Calculated properties

[EAM (force field)] Fe4PtNi3 [R3m]: Hill-averaged shear modulus G_H = 45.60 GPa, E_VRH = 123.9 GPa, elastic stiffness constant C11 = 244.9 GPa, elastic stiffness constant C12 = 113.2 GPa, elastic stiffness constant C13 = 83.67 GPa, elastic stiffness constant C33 = 267.0 GPa
[HSE06] ditantalum boride (Ta2B) [I4/mcm]: calculated bandgap energy = 0.0 eV; vs experimental value: band gap 0 eV (C16 (Al2Cu type), a metal, no gap)
[PBEsol+DMFT] Pd5Se(100) surface [C2/m], slab thickness = 3.8 Å: maximum PM-phase persistent d-shell moment = 0.136 Bohr magnetons, largest instantaneous d-shell magnetic moment = 0.729 Bohr magnetons, effective mass enhancement = 1.235
[r²SCAN] Ti3WAl2C2 [P3m1], Ag(Ti) (site 2 of 3), 1 of 12 replaced: density of states within about 0.4 eV of the Fermi energy = 0.433 states/eV per atom
[HISS] Sr2Bi2O2S3(010) surface [C2/m], slab thickness = 4.0 Å: calculated bandgap energy = 4.0 eV
[PET-OMAD-S (machine-learned potential)] Sn4HfZr3S12 [Pm]: cell volume per atom = 23 Å3/atom
[r²SCAN] Pd2As [Cc], neutral Va(Pd) (next to 4 As and 8 Pd), 36-atom supercell: average outward movement of the atoms coordinating the defect site = -0.114 Å, maximum host-atom displacement = 0.327 Å
[r²SCAN] AuAg(11-20) surface [P-6m2], slab thickness = 8.6 Å: E_vac − E_F = 4.5 eV
[WC] MnFe3PtNi3(110) surface [P4mm], slab thickness = 5.5 Å: magnetization M = 1.9 μB/atom
[r²SCAN] marcasite ferrous disulfide(100) surface [Pnnm], slab thickness = 8.8 Å: mean NN distance = 2.142 Å, geometric slab thickness excluding atomic radii = 8.343 Å, minimum interatomic distance = 2.100 Å
[HSE06] VCo3 [Pm-3m], Nb substituting for V, 1 in 8: energy of substitution = 0.0 eV
[r²SCAN] Co4AgSe8(001) surface [F-43m], slab thickness = 14.9 Å: E_vac − E_F = 5.5 eV
[HSE12s] Mo4As3P [Pm] (remark: doubtful: the average over energy may be far from the value at the Fermi level itself, and can even change the other way): density of states within about 0.4 eV of the Fermi energy = 0.444 states/eV per atom
[SevenNet-0 (machine-learned potential)] ScTiNi [P-62m] (remark: without LO-TO splitting): highest-frequency Γ mode without LO–TO splitting = 228 1/cm
[r2SCAN+rVV10] ScSbSe2Te, neutral Te(Sb) (site 3 of 3) in a sheet, 30-atom supercell (remark: doubtful): net magnetic moment of the simulation cell (spin only) = 0.333 Bohr magnetons, maximum atom-resolved spin moment = 0.106 Bohr magnetons
[MACE-MPA-0 (machine-learned potential)] InSnAu4Sb2Bi4 [Pm]: cell volume per atom = 28 Å3/atom
[r²SCAN] IrNiSi [P4/nmm], neutral Ir(Ni), 24-atom supercell: average outward movement of the atoms coordinating the defect site = 0.051 Å, maximum host-atom displacement = 0.079 Å
[PBEsol+SOC] TiTaRuAl5 [P4/mmm]: calculated bandgap energy = 0.0 eV
[r2SCAN+rVV10] Mo2Ir3Co3 [P-6m2], Rh(Co), 1 of 9 replaced: density of states within about 0.4 eV of the Fermi energy = 0.592 states/eV per atom, spin polarisation in the vicinity of the Fermi level = -4.95 %, net magnetic moment of the simulation cell (spin only) = 10.34 Bohr magnetons, maximum atom-resolved spin moment = 1.569 Bohr magnetons
[HSE06] Sn3S5Se, Bi substituting for S (site 2 of 2) in a sheet, 1 in 20 (remark: doubtful): valence band maximum below the vacuum level = 5.9 eV
[LDA] Cs2GeF2Cl4(100) surface [I4/mmm], slab thickness = 3.5 Å: electron affinity = 3.0 eV
[EV93] ScAl2Si2 [P-3m1], (0001) surface, 12.3 Å film: E_vac − E_F = 3.8 eV
[MS2] Hf2N2Se(100) surface [Immm], slab thickness = 7.1 Å: electron affinity = 2.5 eV
[GGA-PBEsol] Mg5RhAg [P4/mmm], neutral Mg vacancy (11-fold site), 28-atom cell: density of states within about 0.4 eV of the Fermi energy = 0.401 states/eV per atom